Mn-Pt-Al compound Mn2PtAl [I-4m2] by r2SCAN → ρλ figure of merit along the worst transport axis 32.5 ×10⁻¹⁶ Ω m²
Y-Pt-In-Sn compound Y3PtIn3Sn2 [P-62m] by r2SCAN → ρλ figure of merit along the worst transport axis 26.1 ×10⁻¹⁶ Ω m²
La2Ir4Ge3P [P-4m2] by r2SCAN → bulk elastic modulus 166 GPa
C6H20Cl2N4O4S [C2/c] by r2SCAN+rVV10 → effective mass of holes at 16° to the c-axis 44 m_0